Calculations on PdSeO3 [C2/m] with optB88-vdW (remark: doubtful: differences from other cells or methods may come from unequal k-meshes, smearings or other settings) yield an electron effective mass of 1.29 m_e. With MACE-MPA-0 (machine-learned potential), we obtain for the (11-20) surface of AuSn2Sb [R3m] (4.1 Å film) a surface energy of 0.29 J/m2. Calculations on a ScTiPd2(110) slab [P4/mmm] (4.5 Å thin film) with HSE06 yield a calculated band gap of 0.00 eV. With GGA-PBEsol, we obtain for CoAg3Ti3Al [C222] a volume of 15.4 Å³/atom.